Computed values

Si-N bond scission by aqueous H<sub>2</sub>SO<sub>4</sub> in SiF<sub>3</sub>-NHSiH<sub>3</sub> (a model cluster for Si3N4), extra explicit H2O: 3, etchant: 1 mol/L, preassociated, mechanism: associative
functional: ωB97M-V/SMD//B3LYP-D4
remark: this method missed its lab check; rough, as its top isn't a saddle; ωB97M-V's Si-N barriers are far below those from measured etch rates
gas-phase electronic part of the Gibbs energy barrier at 25 °C: 28.7 kJ/mol
continuum solvation part of the Gibbs energy barrier at 25 °C: 47.0 kJ/mol
zero-point part of the Gibbs energy barrier at 25 °C: -17.0 kJ/mol
thermal enthalpy part of the Gibbs energy barrier at 25 °C: 7.7 kJ/mol
entropic (-TΔS) part of the Gibbs energy barrier at 25 °C: -19.6 kJ/mol